Simulation summary

When Cd3Be3SSe5 [P3m1] (-3% biaxial strain in the (0001) plane) is calculated with HSE06@PBE, the computed E_g (direct) is 1.401 eV.